DFT results

Compound  Space group  Case  Functional  Remark  Result
interstitial Co inside the layer in free-standing monolayer 2H-WSe2  -  -  HSE06 hybrid DFT  -  ground-state charge for electron chemical potential at midgap 0.00 e; most positive stable charge state 0.00 e; lowest stable charge state -1 e
SiBr4 on Si(100)-(2×1) with each dimer atom capped by a single H  -  undissociated, 0.85 molecules/nm²  RPBE-D3//r2SCAN+rVV10  not checked against measurements  adsorption energy, negative when adsorption is favourable -0.39 eV
molybdenite (molybdenum disulphide)  P63/mmc  C incorporated on the Mo sublattice, atoms exchanged with reservoirs of the pure elements  HSE06 hybrid DFT  a hybrid suits this metal reservoir poorly; not checked against measurements  E_form (EF at midgap) 7.76 eV; energetically most favorable charge state, Fermi level halfway between VBM and CBM -1 e; charge-state 0 formation energy (EF at the VB maximum) 8.02 eV; charge-state -1 formation energy (EF at the VB maximum) 8.49 eV; charge-state -2 formation energy (EF at the VB maximum) 9.66 eV
polar dissociation of an isolated Al(O2CH)3 molecule to Al(O2CH)2⁺ and O2CH⁻ by electron impact  -  -  ωB97M-V//ωB97X-D3(BJ)  not checked against measurements  thermodynamic threshold (T = 0 K) 8.62 eV
amorphous GaZnO_x (Ga/Zn = 1/1)  -  O atom (bonded to 2 Ga and 1 Zn; 3.27 Å from the defect) at an O vacancy holding one H (charge +1; as H on metal; the missing O was bonded to 1 Ga and 3 Zn; nearest metals Zn at 1.7 Å, Zn at 1.8 Å, Zn at 2.6 Å, Ga at 3.2 Å and Ga at 3.2 Å)  HSE06 on r2SCAN geometries  such values missed their lab check; a learned potential made the glass; includes a lasting rearrangement of the glass  ¹⁷O quadrupole coupling C_Q (eQV_zz/h) 5.93 MHz
clean Mo(110)  -  MoCl5 adsorbed on a full inhibitor layer of aniline (bound by aniline → C6H6N* + ½ H2; 2.6 per nm²), supercell area 1.54 nm², p_gas = 10 Pa  transition-state theory on r2SCAN+rVV10  not checked against measurements; each molecule is taken to wait as the bound ion; the adsorbed precursor is ionized, so this holds only at about one per cell; with estimated vibrations  common logarithm of the fraction of sites occupied by the intact molecule at equilibrium at 400 °C, disregarding reactions 0.0
gas-phase dissociation Ru(CO)2(PMe3)⁺ → Ru(CO)(PMe3)⁺ + CO  -  -  ωB97M-V//ωB97X-D3(BJ)  not checked against measurements; far from the other functionals  reaction energy for dissociation at 0 K 1.40 eV
surface-fluorinated wurtzite ZnO(10-10), θ(F) = 11.9 nm⁻²  -  reaction Zn* + F* + Htfac(g) → Zn(tfac)* + HF(g) (tfac = trifluoroacetylacetonate) at a top Zn atom (originally bonded to 4 F and 1 O), 1.34 nm² surface cell  ωB97M-V//r2SCAN+rVV10  not checked against measurements; the surface is metastable, as it has a lower form  reaction energy ΔE for taking up the ligand -0.54 eV
boron adatom on the (111) face of Al3Sc with both aluminum and scandium in the terminating layer  -  -  rev-vdW-DF2  this method missed its lab check; the surface itself rearranges; an adsorbed atom has sunk below the surface  formation energy referenced to gas-phase BH3 and H2 -0.33 eV
monoclinic HfO2(-111) with hydroxyl coverages of 2.3 OH/nm² (terminal) and 2.3 OH/nm² (bridging)  -  reaction O-H* + GaEt3 → O-GaEt2* + C2H6 (first ligand exchange), 1.31 nm² surface cell  ωB97M-V//r2SCAN+rVV10  not checked against measurements; includes a rearrangement after desorption; other bonds change too  energy of desorption of the gaseous product -0.68 eV
conversion of NH* + O* to OH* + N* over δ-Ni2Si(100) with Ni termination (b the shortest axis, c the longest)  -  -  r2SCAN+rVV10//rev-vdW-DF2  the same calculation in rev-vdW-DF2 missed its lab check  activation energy relative to the separately adsorbed reactants 0.74 eV
orthorhombic-phase Hf0.5Zr0.5O2 layer contacted on both sides by W(001), with oxygen added at 6.0 atoms nm⁻²  -  O atom (bonded to 2 W at 2.10 to 2.23 Å and 2 Hf at 2.19 to 2.40 Å; 1.6 Å into the orthorhombic Hf0.5Zr0.5O2 from the electrode's outer plane that the polarization points away from) in a stack  LAK ΔSCF on r2SCAN geometries  atoms' shifts narrowly missed their lab check; one small model of the interface; the stack has a lower, rebuilt form; the shift's zero is unsure by a few tenths of an eV  O 1s binding energy shift with respect to the average peak position in orthorhombic Hf0.5Zr0.5O2 at 3–5.5 Å from the metal -0.58 eV
HfO2 (polar orthorhombic, No. 29) doped with Ca and Mo on 6.25% and 6.25% of the cation sites respectively  -  zero stress, single Hf28Ca2Mo2O64 SQS, single domain, axis 1 ∥ long axis, axis 3 ∥ P (fluorite reference)  HSE06 hybrid DFT  not checked against measurements  elastic stiffness coefficient c44 (Voigt notation) 87 GPa; elastic stiffness coefficient c55 (Voigt notation) 70 GPa; elastic stiffness coefficient c66 (Voigt notation) 112 GPa
zincblende Al0.83Sc0.17N with 2.08% Lu cation substitution  -  zero external stress, random alloy modelled by one Al39Sc8LuN48 SQS  r2SCAN+rVV10  not checked against measurements  ΔE vs. wurtzite (B4) 76.3 meV per formula unit
LuNiGa4 intermetallic  Cmcm  after r2SCAN structural relaxation, unit cell with a < c < b  LAK + Boltzmann transport with a constant mean free path  the same calculation in r2SCAN missed its lab check; so anisotropic that a polycrystal's value can lie far from the mean  ordinary Hall coefficient for B ∥ a and ωcτ ≪ 1 at 295 K (RH < 0 for electrons) 1.08 ×10⁻¹⁰ m³/C; weak-field ordinary Hall coefficient at 295 K with the magnetic field along the b axis 2.33 ×10⁻¹⁰ m³/C; ordinary weak-field Hall coefficient at 295 K with the field along the c axis (negative for electron-like carriers) 1.45 ×10⁻¹⁰ m³/C; low-field ordinary Hall constant at 295 K, averaged over field directions (positive if hole-like) 1.62 ×10⁻¹⁰ m³/C
α-quartz germania  P3121  interstitial Ru  DD-RSH-CAM  a lower state may be missing; a further charge may be stable; the carriers may be the host's own; a charge may not be stable; this method missed its lab check  highest stable charge state 5 e
β-Si3N4(0001) (6.0 NH2/nm², 6.0 NH/nm²)  -  F atom (no bond to the surface; accepting 4 H bonds from N) of reacted XeF2 (split into Xe (with no bond to the surface), F (with no bond to the surface) and F (on Si)), adsorbate coverage of 0.67 per nm²  PBEsol ΔSCF on r2SCAN+rVV10 geometries  its lab check passed, but had no case like this; other products may be lower  F 1s binding energy (referenced to the vacuum level of the adsorbate-free surface, calibrated to one measured line) 685.59 eV
carbon at the (10-13)[1-210] symmetric tilt grain boundary in hcp ruthenium  -  most favorable segregation site, 1 solute per 0.67 nm²  r2SCAN meta-GGA  -  minimum C-Ru distance from the solute 2.09 Å; net Bader charge of the C solute -0.87 e; atomic volume of the C solute (Voronoi) 8.7 Å^3
low-density a-InGaZnO4 (ρ = 5.24 g/cm³)  -  Zn atom (bonded to 4 O; 3.33 Å from the defect) at interstitial H (charge -1; as H on metal; nearest metals In at 1.8 Å, In at 2.9 Å, Zn at 3.3 Å, In at 3.4 Å and Zn at 3.5 Å)  r2SCAN meta-GGA  such values missed their lab check; a learned potential made the glass; usually not the lowest form at this charge  ⁶⁷Zn NQCC (C_Q) 20.1 MHz; EFG asymmetry parameter η 0.83
wurtzite aluminum nitride  P63mc  interstitial Li  r2SCAN meta-GGA  this charge state isn't settled  r_min(Li–N), charge state q = 0 1.83 Å
the gas-phase dissociation BH2(NH3)⁺ → BH(NH3)⁺ + H  -  -  ωB97M-V//ωB97X-D3(BJ)  not checked against measurements  reaction energy for dissociation at 0 K 4.78 eV
gas-phase dissociation Ti(NH2)2(NMe2)⁻ → Ti(NH2)2⁻ + NMe2  -  -  ωB97M-V//ωB97X-D3(BJ)  not checked against measurements; a ground state's spin is unsure; spin-contaminated; the ion is at best metastable  reaction energy for dissociation at 0 K 3.04 eV
isolated He⁰–Xe⁰ atom pair  -  lowest electronic state found, head-on collision, vs. center-of-mass energy  scalar-relativistic r2SCAN  this method missed its lab check on noble gases' repulsion below 80 eV  r_min at 1 eV 2.162 Å; r_min at 3 eV 1.814 Å; r_min at 10 eV 1.405 Å; r_min at 30 eV 1.030 Å; r_min at 100 eV 0.717 Å; r_min at 300 eV 0.4851 Å
Ir(acac)(CO) + H2O → IrH(acac)(OH)(CO) (gas-phase oxidative addition)  -  acac: acetylacetonate  ωB97X-D3(BJ)  -  entropy of activation at 298 K and 1 bar (singlet pathway, from separated reactants) -153.5 J/(mol K); vibrational zero-point component of Δ‡H on the singlet PES referenced to the separated reactants -0.2 kJ/mol
non-crystalline In–Ga–Zn oxide with [In]:[Ga]:[Zn] = 4:2:3  -  O atom (bonded to 3 In and 1 Ga; 2.89 Å from the defect) at an O vacancy (charge 0; the missing O was bonded to 2 In, 1 Ga and 1 Zn; nearest metals In at 1.7 Å, Zn at 1.9 Å, In at 2.5 Å, Ga at 2.6 Å and Zn at 3.5 Å)  HSE06 on r2SCAN geometries  such values missed their lab check; a learned potential made the glass; it may ionize in a larger cell; the sign means little, as η is near 1  ¹⁷O quadrupole coupling C_Q (eQV_zz/h) 3.13 MHz
NbN  P-6m2  W migration by the vacancy mechanism, on Nb's site, paired with a vacancy of Nb  r2SCAN meta-GGA  -  QTAIM charge of W in the ground-state configuration 1.46 e; magnetic moment of W in the lowest-energy state 0.0 Bohr magnetons; defect-induced volume change upon relaxation, lowest-energy state -6.3 Å^3; d_min(W-N) in the lowest-energy configuration 2.12 Å
the gas-phase reaction Al(CH3CH(CH2)CH3)2(MeCp) → Al(CH3CH(CH2)CH3)(MeCp)(CH3) + CH3CHCH2  -  -  optB88-vdW//PBE0-D3(BJ)  the same calculation in ωB97M-V missed its lab check on main-group barriers; a bond opens before this saddle, over an unknown barrier  activation enthalpy ΔH‡ at 298 K, one step 143.4 kJ/mol
TiN(001)/m-HfO2(010)/TiN(001) stack  -  O atom (bonded to 4 Hf at 2.18 to 2.65 Å; 2.1 Å from the defect's centre; 3.8 Å into the monoclinic HfO2(010) from the electrode's outer plane) at interstitial H (1.7 Å into the monoclinic HfO2(010) from the electrode's outer plane) in a stack  r2SCAN ΔSCF  atoms' shifts narrowly missed their lab check; one small model of the interface; the stack has a lower, rebuilt form; includes a wider rearrangement of the stack; atoms move off their sites  O 1s core-level shift relative to the same atom in the defect-free structure -0.93 eV
Mg3Hg intermetallic  R32  r²SCAN geometry  LAK + Boltzmann transport with a constant relaxation time  the same calculation in r2SCAN missed its lab check on Hall coefficients for a constant mean free path; the mean Hall coefficient's sign depends on the scattering that is assumed  ordinary Hall coefficient for B ∥ a and ωcτ ≪ 1 at 295 K (RH < 0 for electrons) -0.453 ×10⁻¹⁰ m³/C; ordinary weak-field Hall coefficient at 295 K with the field along the c axis (negative for electron-like carriers) 2.23 ×10⁻¹⁰ m³/C; low-field ordinary Hall constant at 295 K, averaged over field directions (positive if hole-like) 0.440 ×10⁻¹⁰ m³/C
I/NiSi(010) (coverage 10.6 atoms nm⁻², clean starting surface, Pnma cell with b shortest)  -  reaction 1/2 I2(g) → I(surface), 1.13 nm² surface cell  rev-vdW-DF2//r2SCAN+rVV10  not checked against measurements; a rebuilt layer, which a real surface needn't reach; the starting surface has a lower form  integral reaction energy at this coverage, averaged from zero coverage -1.01 eV; average ΔE of reaction over the coverage range from 7.1 per nm² to the present coverage -0.16 eV
W  Pm-3n  F trapped at a vacancy, the lowest of the inequivalent W sites  PBEsol on rescaled r2SCAN geometries  not checked against measurements  log10 of the vacancy-to-host-atom ratio at which half of the fluorine is trapped at 100 °C -45.8; log10 of the vacancy-to-host-atom ratio at which half of the fluorine is trapped at 400 °C -25.6; log10 of the vacancy-to-host-atom ratio at which half of the fluorine is trapped at 800 °C -16.2
pristine RuAl(110)  -  surface Ru atom (bonded to 6 Al and 4 Ru, and to N of the adsorbate; 0.2 Å above the adsorbate-free surface's top heavy atom; one of 2 alike) beside intact adsorbed SiH(NMe2)3, adsorbate coverage of 1.00 per nm²  RPBE ΔSCF on r2SCAN+rVV10 geometries  its lab check passed, but had no case like this; at best metastable, as a reacted form is lower  binding energy offset of the ruthenium 3d5/2 photoemission peak from the substrate's own peak 0.14 eV